Task: estimate the r²SCAN+SOC result for the (010) facet of Ba2Ir2BGe2 [C2/m] (4.3 Å slab) (remark: doubtful).
Answer: density of states within about 0.2 eV of the Fermi energy 0.311 states/eV per atom

Task: estimate the r²SCAN result for the (100) facet of YRuZn2 [I4/mmm] (4.0 Å slab) (remark: doubtful).
Answer: density of states within about 0.2 eV of the Fermi energy 0.679 states/eV per atom

Q: What does GGA-PBEsol give for the (110) facet of Hf2VC3 [I4/mmm] (9.0 Å slab)?
A: The density of states within about 0.2 eV of the Fermi energy is 0.295 states/eV per atom.

Q: What does BEEF-vdW give for the (111) facet of K2IrBr6 [Fm-3m] (17.6 Å slab)?
A: The density of states within about 0.2 eV of the Fermi energy is 1.004 states/eV per atom.

Task: estimate the HSE result for CaRuIrSi2 [I-4m2].
Answer: density of states within about 0.2 eV of the Fermi energy 0.375 states/eV per atom

Task: estimate the HSE result for the (100) facet of HfCoPt2 [I4/mmm] (3.9 Å slab).
Answer: density of states within about 0.2 eV of the Fermi energy 0.369 states/eV per atom, spin polarization ratio near the Fermi energy 11.67 % and maximum site-projected spin moment 2.310 μB

Q: What does LDA+SOC give for a slab cut parallel to the (001) plane of YbPdZn (with a thickness of about 8 Å)?
A: The density of states within about 0.2 eV of the Fermi energy is 0.473 states/eV per atom.

Q: What does vdW-DF3-opt2 give for a slab cut parallel to the (100) plane of YAuCuSi2 (about 10 Å thick, with silver in place of the outermost gold)?
A: The density of states within about 0.2 eV of the Fermi energy is 0.388 states/eV per atom.

Q: What does GGA-PBEsol give for the (110) surface of Sr3Bi2O [Cmcm] (7.5 Å film) (remark: doubtful)?
A: The density of states within about 0.2 eV of the Fermi energy is 0.295 states/eV per atom.

Q: What does HSE give for the (100) facet of Hf2Co2Au [P4/mbm] (3.5 Å slab)?
A: The density of states within about 0.2 eV of the Fermi energy is 0.296 states/eV per atom and the maximum site-projected spin moment is 1.624 μB.

Task: estimate the vdW-DF-cx result for Ni2HfSi [Pmma].
Answer: density of states within about 0.2 eV of the Fermi energy 0.538 states/eV per atom

Task: estimate the HSE result for a (001) film of MgZrSb (about 7 Å thick (on the ordered crystal's own axes), with Y for the outermost Mg).
Answer: density of states within about 0.2 eV of the Fermi energy 0.574 states/eV per atom

Task: estimate the r²SCAN result for Sc4Ga2O [I4/mmm].
Answer: density of states within about 0.2 eV of the Fermi energy 0.422 states/eV per atom

Task: estimate the HSE12s result for Zr6PtPd [I4/mmm].
Answer: density of states within about 0.2 eV of the Fermi energy 0.683 states/eV per atom

Q: What does HSE give for the (001) surface of MgRhIn2 [Cmcm] (4.2 Å film) (remark: doubtful)?
A: The density of states within about 0.2 eV of the Fermi energy is 0.794 states/eV per atom.

Task: estimate the r²SCAN result for YFeB [P4/nmm].
Answer: density of states within about 0.2 eV of the Fermi energy 0.713 states/eV per atom, spin polarization ratio near the Fermi energy -42.19 % and maximum site-projected spin moment 1.270 μB